DD-PBE0 on HSE06 geometries gives interstitial Ti (Ti_i) in monoclinic hafnium oxide (P21/c) (+1 charge state, S = 1/2, near-Ci symmetry) a summed spin population Σρ(Hf) of 0.10 electrons, a summed spin population Σρ(O) of 0.21 electrons and a summed spin population Σρ(Ti) of 0.69 electrons.